Calculated properties

Compound  Symmetry  System  Method  Remark  Result
WMoSe4  Pmma  sheet, 3 layers  PET-OMAD-S+D3(BJ) (machine-learned potential)  -  cleaving energy 0.92 J m-2
rhombohedral Bi2Te2S  R-3m  ultrathin sheet, 1-layer  LDA  -  electron affinity χ 4.71 eV
InBAsBi  R3m  (11-20) surface, 8.3 Å film  PBE  -  ionisation energy 4.43 eV
trigonal PtSeTe  P3m1  P on the Te site, site fraction 1/9  PBEsol  -  substitution energy 0.28 eV
rhombohedral ordered Ga0.25Al0.75As0.25Sb0.75  R3m  (11-20) facet, 6.5 Å thin film  LDA  -  electron affinity χ 4.88 eV
hcp Sc  -  (10-10) facet, 8.6 Å thin film  PBE  -  mean nearest-neighbor separation 3.139 Å; vertical distance between the film's topmost and bottommost nuclei 6.510 Å; minimum nearest-neighbour distance 3.112 Å
tetragonal intermetallic W2Mo  I4/mmm  (001) facet, 9.5 Å thin film  PBEsol  -  mean nearest-neighbor separation 2.644 Å; vertical distance between the film's topmost and bottommost nuclei 7.516 Å; minimum nearest-neighbour distance 2.612 Å
Hg2SeTe  Pmc21  (010) surface, 7.7 Å film  PBE  doubtful: it includes the strain energy of another functional's geometry  surface energy σ 0.12 J m-2
Nb2CAs MAX phase  -  B on the C site, 12.5% B-doped  PBEsol  -  electronic density of states near the Fermi level (within about 0.4 eV) 0.338 states/eV per atom
trigonal Ca2AsCl  P3m1  neutral vacant As site, calculated in a cell of 36 atoms  r2SCAN  -  cell spin magnetic moment 1 μ_B; maximum local spin moment 0.026 μ_B
W4MoN5  Amm2  Zr substituting for W (site 3 of 4), 12.5% Zr  r2SCAN  -  electronic density of states near the Fermi level (within about 0.4 eV) 0.469 states/eV per atom
tetragonal calcium manganese silicide (CaMnSi)  P4/nmm  (100) facet, 3.9 Å thin film  RPBE  -  magnetization M 1.18 μB/atom
rhombohedral ordered Cd0.5Hg0.5S0.5Se0.5  R3m  (11-20) facet, 4.3 Å thin film  PBE  -  electron affinity χ 4.12 eV
CsRbO2  Pmmn  -  PBEsol  -  cell volume per atom 23.5 Å³ per atom
MoP  P3m1  neutral Mo-on-P antisite, under +2.4% of biaxial strain in the (0001) plane, 36-atom cell  PBEsol  -  average outward relaxation of the first-neighbor shell around the defect 0.116 Å; maximum atomic displacement in the host lattice 0.288 Å
Mg2SnO4  Pbam  -  LAK  -  theoretical minimum direct energy gap 3.936 eV
rhombohedral indium telluride (In2Te3)  R-3m  Bi on the Te site (6-fold site), site fraction 1/21  LDA  doubtful: it includes the strain energy of another functional's geometry  substitution energy 0.77 eV
monoclinic intermetallic Fe2Ni  C2/m  (100) facet, 12.3 Å thin film  PBEsol  -  theoretical band gap 0.00 eV
monoclinic Hg2P3Cl  C2/c  -  PBE0@PBE  -  theoretical band gap 2.31 eV
trigonal indium gallium arsenide (In2GaAs3)  P3m1  (11-20) facet, 6.4 Å thin film  r2SCAN  -  surface energy σ 0.61 J m-2
LiSbO2  P4mm  sheet, 2 layers  rev-vdW-DF2  -  theoretical minimum direct energy gap 2.143 eV
trigonal TiSnS2Te2  P3m1  neutral vacant Te site (next to 3 Ti), calculated in a cell of 24 atoms  r2SCAN+D3(BJ)  -  average outward relaxation of the first-neighbor shell around the defect 0.181 Å; maximum atomic displacement in the host lattice 0.207 Å
tetragonal ordered BaHf0.5Zr0.5O3  P4/mmm  -  PBE+D3(BJ)  -  theoretical band gap 3.41 eV
rhombohedral ordered Cs0.5Rb0.5I  R-3m  (11-20) facet, 10.8 Å thin film  revPBE  doubtful: it includes the strain energy of another functional's geometry  surface energy σ 0.15 J m-2
orthorhombic cesium palladium platinum selenide (Cs2Pd2PtSe4)  Fmmm  -  r2SCAN  -  formation energy from the elements -0.87 eV per atom
monoclinic ordered ZrAs1.25P0.75  Pm  -  PBEsol  -  average distance between As and its 7 nearest neighbours 2.765 Å; average distance between P and its 7 nearest neighbours 2.719 Å
cristobalite-type BPO4  I-4  Si on the B site, site fraction 1/5  mBJ  -  cell spin magnetic moment 1 μ_B; maximum local spin moment 0.316 μ_B
cubic hafnium platinum silicide (HfPtSi)  F-43m  (110) facet, 10.8 Å thin film  PET-OMAD-S (machine-learned potential)  -  surface energy σ 2.16 J m-2
fcc Ir  Fm-3m  (001) facet, 5.8 Å thin film  LDA  doubtful: it includes the strain energy of another functional's geometry  surface energy σ 3.84 J m-2
orthorhombic titanium vanadium tungsten oxide (TiVW2O10)  Pmm2  -  PBEsol  doubtful: it includes the strain energy of another functional's geometry  formation energy referenced to the Pmm2 phases of TiWO5 and VWO5 5.088 meV per atom
rhombohedral intermetallic Ru2RhNiAl4  R-3m  neutral Ru-on-Rh antisite, 32-atom supercell, referenced to the pure elements  PBE  -  E_f 0.79 eV
Hf3ZrO4S2Te2  P1  -  PBE  doubtful: it includes the strain energy of another functional's geometry  formation energy referenced to the P21 phases of Zr2O2STe and Hf2O2STe -0.505 meV per atom